DFT results

At the vdW-DF3-opt2 level, BaAu₃Ge in P4/nmm (remark: doubtful: it includes the strain energy of another functional's geometry) shows a formation energy of -0.5 eV/atom.
According to r²SCAN+D3(BJ), LuInI₆ in C2 has a formation energy of -1.4 eV/atom.
At the r²SCAN+SOC level, V₁₁Ir in Immm (remark: doubtful: it includes the strain energy of another functional's geometry) shows a formation energy of -0.2 eV/atom.
At the MACE-MPA-0 (machine-learned potential) level, AgGaSn₂ in P4/mmm shows a formation energy of 0.0 eV/atom.
According to HSE06, Ni₇PdCu₄Sn₄ in Pmmm has a formation energy of -0.1 eV/atom.
According to PET-OMAD-S (machine-learned potential), Ga₃Al₃Sb₂PAs₃ in Cm has a formation energy of -0.3 eV/atom.
According to GGA-PBEsol, KCNSe in P21/c has a formation energy of -0.3 eV/atom.
At the PET-MAD-S 1.6 (machine-learned potential) level, antimony telluride in Fdd2 shows a formation energy of -0.1 eV/atom. Experiment gives Sb2Te3 (rhombohedral, R-3m) a formation enthalpy of -56.5 kJ/mol (298 K).
According to PET-OMAD-S (machine-learned potential), Ba₄CaAg in P4/mmm has a formation energy of 0.0 eV/atom.
According to GGA-PBEsol, Co2SnGe in P21/c has a formation energy of -0.2 eV/atom.
According to N12, Pd₃InSn in C2/m (remark: doubtful: it includes the strain energy of another functional's geometry) has a formation energy of -0.6 eV/atom.
According to OFR2, CaGeO3 wollastonite in P-1 (remark: doubtful: it includes the strain energy of another functional's geometry) has a formation energy of -2.4 eV/atom. When it is measured, the formation enthalpy is -1285.3 kJ/mol (triclinic, 298 K).
According to PET-MAD-S 1.6 (machine-learned potential), TiCuSb in I4/mmm has a formation energy of -0.3 eV/atom.
According to LDA, SrScAgSSe₂ in Cmcm (remark: doubtful: it includes the strain energy of another functional's geometry) has a formation energy of -1.5 eV/atom.
At the HSE06 level, Cu₃InP₂O₈ in C2/m shows a formation energy of -1.6 eV/atom.
According to r²SCAN, AlGaGe₂O₇ in Cc has a formation energy of -2.2 eV/atom.
According to GGA-PBEsol, Ba₂AuP in Fm3̄m has a formation energy of -0.9 eV/atom.
According to r²SCAN+D3(BJ), Ba2SnBi2 in C2/m (remark: doubtful: it includes the strain energy of another functional's geometry) has a formation energy of -0.8 eV/atom.
At the GGA-PBEsol level, strontium orthostannate in P4₂/ncm shows a formation energy of -2.5 eV/atom.
At the GGA-PBEsol level, Rh₄Pt₅Zn in P4/mmm shows a formation energy of -0.1 eV/atom.
According to MACE-MPA-0 (machine-learned potential), Zr₂TiNi₄Ge₄ in Immm has a formation energy of -0.7 eV/atom.
According to PET-OMAD-S (machine-learned potential), GaB₃N₃P in P3m1 has a formation energy of -0.5 eV/atom.
At the BEEF-vdW level, CuSnBiSe3 in P21/m (remark: doubtful: it includes the strain energy of another functional's geometry) shows a formation energy of -0.3 eV/atom.
According to MS-B86bl, LaZnGe₂ in Cmcm (remark: doubtful: it includes the strain energy of another functional's geometry) has a formation energy of -0.6 eV/atom.